Calculated properties

Compound & Space group & Method & ΔE$_f$ [eV per atom] \\
\hline
MnTi6C3O6 & P-31m & DFT (r2SCAN) & -2.2 \\
Al$_4$Si$_{13}$C$_{15}$PN$_3$ & P3 & DFT (r2SCAN) & -0.5 \\
RuOs$_3$P$_8$ & P2/m & DFT (r2SCAN) & -0.6 \\
BaCa(O$_2$)$_2$ & C2/m & DFT (r2SCAN) & -2.1 \\